trigonal Ga₂Sb₄N₃P₃ (P3m1, No. 156) | DFT (LDA) | density of states within about 0.4 eV of the Fermi level: 0.366 states/eV per atom
tetragonal Rb₂SnBr₂I₂ (I4/mmm, No. 139) | LAK | hole mass (harmonic mean over directions): 0.210 m_e
orthorhombic IrRu₅ (Cmmm, No. 65) | MS0 | calculated band gap: 0.00 eV
tetragonal Co₃Ni₂ (P4/mmm, No. 123) | MACE-MPA-0 (machine-learned potential) | volume: 10.9 Å³ per atom
orthorhombic Nb₃Co₄Ge₄ (Immm, No. 71), on the lattice of Hf3Co4Ge4 | DFT (r2SCAN) | mean distance to the nearest neighbour: 2.473 Å | mean distance from the Nb site to its first shell of neighbours: 2.792 Å
monoclinic La₂Ti₂O₇ (lanthanum dititanate) (P2₁, No. 4) | SCAN+rVV10 | electron effective mass: 1.56 electron masses
rocksalt cadmium oxide, +2% biaxial strain in the (001) plane, other dimensions held | v2-sregTM | calculated band gap: 0.00 eV; vs measured: unstrained CdO (rocksalt, Fm-3m): band gap 0.84 eV (300 K, indirect)
rhombohedral PuO (R-3m, No. 166) | PBEsol+SOC | magnetic moment: 0.00 μB per atom
monoclinic HfVSi₄C₆ (Cm, No. 8) | DFT (PBEsol) | density of states within about 0.4 eV of the Fermi level: 0.282 states/eV per atom | spin polarisation near the Fermi level: 47.84 % | largest spin moment on one atom: 0.711 μB
monoclinic ordered Cu₂SiTe₀.₅Se₂.₅ (Cm, No. 8) | r2SCAN+D4 (remark: doubtful: it includes the strain energy of another functional's geometry) | formation energy: -0.30 eV per atom
BaAu5 (P6/mmm) | MACE-MPA-0 (machine-learned potential) | lowest optical phonon at the zone centre (negative if imaginary): 21.62 cm⁻¹
Mg2BeCd3Te6 (P3m1) | PET-OMat-S (machine-learned potential) | elastic constant C44: 12.18 GPa | Poisson's ratio (Hill average): 0.338 | longitudinal speed of sound in a polycrystal: 3.366 km/s | transverse speed of sound in a polycrystal: 1.667 km/s | elastic Debye temperature: 172.8 K
cubic NbRh₄Al (F-43m, No. 216) | DFT (r2SCAN) | density: 9.680 g/cm³ | mean distance to the nearest neighbour: 2.663 Å | lattice constant a: 7.145 Å | mean distance from the Rh site to its 6 nearest neighbours: 2.526 Å
tetragonal WPt₂Cd (P4/mmm, No. 123) | DFT (PBEsol) | density of states within about 0.4 eV of the Fermi level: 0.494 states/eV per atom
NbNi5 (C2/m) | hybrid DFT (HSE06) | formation energy: -0.07 eV per atom
hexagonal Ni₃In (P6₃/mmc, No. 194), spins alternating (0001) planes | DFT (r2SCAN) | magnetic moment: 0.21 μB per atom